Simulation summary

Task: estimate the LAK ΔSCF on r²SCAN geometries result for an O atom (of a hydroxyl; neighbours Ga at 1.89 Å (which has 4 O), Zn at 2.03 Å (4 O), Zn at 2.13 Å (5 O); H at 1.018 Å; 1.02 Å from the defect) at interstitial H (charge +1; as a hydroxyl; nearest metals Ga at 2.2 Å, Zn at 2.4 Å, Zn at 2.4 Å, Zn at 2.5 Å and In at 2.7 Å) in InGaZnO4 quenched into the amorphous state at 3 K ps⁻¹ (remark: a learned potential made the glass; without the cell's charged background, about 0.2 eV higher per unit of positive charge).
Answer: core-level O 1s binding-energy shift (relative to its element's mean in the defect-free film) 1.12 eV

Task: estimate the r²SCAN on HSE06 geometries result for Mo(Ge) in argutite (GeO2) (charge 0, spin 1, about D2h symmetry, nucleus: O with 3 Ge at 1.87 to 1.92 Å, 3.46 Å from the atom with the most spin, mean of 4 alike) (remark: in a test radical the isotropic part was over 25% off the all-electron value).
Answer: isotropic ¹⁷O hyperfine coupling a -3.91 MHz and axial ¹⁷O hyperfine coupling b (A∥ = a + 2b) -0.32 MHz

Task: estimate the HSE06 result for interstitial H in the near-interface region of the Si3N4/GaN(1-100) system (site in a-Si3N4 at 4.6 Å from interface no. 2, bound to 1 N in the +1 state and to 1 Si in the -1 state) (remark: one site in one model).
Answer: net spin moment (charge state -1) 0.00 μB, length of the H atom's shortest bond, to Si (charge state -1) 1.523 Å and intrinsic atomic orbital (IAO) charge of the H atom (charge state -1) -0.27 e

Q: What does DD-PBE0 on HSE06 geometries give for Fe on Ga's site next to Mg on Ga's site in wurtzite GaN (space group P63mc) (charge -1, spin 5/2, about Cs symmetry, nucleus: Mg with 4 N at 2.03 to 2.05 Å, part of the defect, 3.16 Å from the atom with the most spin) (remark: the sign means little, as η is near 1)?
A: The quadrupole coupling eQVzz/h of ²⁵Mg is -1.39 MHz.